First-principles data

compound	system	theory	remark	surface formation energy (mean of both faces, relative to the crystal and free HCl at 0 K) [J m-2]	energy with respect to the bulk monoclinic (P21/c) phase and isolated HCl at 0 K [meV per cation]	bulk energy of the parent phase with respect to monoclinic P21/c bulk [meV per cation]
slab model of the antipolar orthorhombic Pbca Hf<sub>0.5</sub>Zr<sub>0.5</sub>O<sub>2</sub> (100) surface (free-standing, 6 cation layers)	indexed on a 10.0 × 5.2 × 5.1 Å cell, Hf and Zr in alternate planes, with 2 HCl taken up on each face per 27 Å² cell	PBEsol on r2SCAN+rVV10 geometries	not checked against measurements	-0.26	-29.9	40.9